{"compound": "O vacancy near the interface of SiO2 on the ±c polar faces of 4H-SiC", "system": "2.6 Å deep in amorphous SiO2 measured from interface 1, SiO2 on the (0001) Si face of 4H-SiC", "method": "r2SCAN meta-GGA", "remark": "one site in one model; one charge is only metastable; the carrier is trapped on other atoms nearby; the same calculation in HSE06 missed its lab check", "(+1/0) charge transition level above the VBM of 4H-SiC [eV]": -0.12}
{"compound": "extra Cl atom at the dangling bond of a C atom bound to three Si atoms in the vicinity of the Al2O3/4H-SiC(0001) interface", "system": "1.0 Å deep in 4H-SiC, interface 2, C-face (000-1) 4H-SiC/Al2O3", "method": "r2SCAN meta-GGA", "remark": "one site in one model; a metastable level in HSE06; a lower structure may be missing; includes a wider rearrangement of the stack; the carrier is trapped on other atoms nearby; the same calculation in HSE06 missed its lab check", "(0/-1) charge transition level above the VBM of 4H-SiC [eV]": 0.82}